DFT results

[r²SCAN, from the Fermi surface] Zr2S3Cl (R-3m): mean plasma frequency = 2.51 eV
[r²SCAN, from the Fermi surface] TaWC2 (P-6m2, #187): mean plasma frequency = 4.54 eV
[r²SCAN+rVV10, from the Fermi surface] Cu4S5 (R3m, #160): mean plasma frequency = 3.45 eV
[r²SCAN, from the Fermi surface] TaW2 (Fmmm, #69): mean plasma frequency = 6.92 eV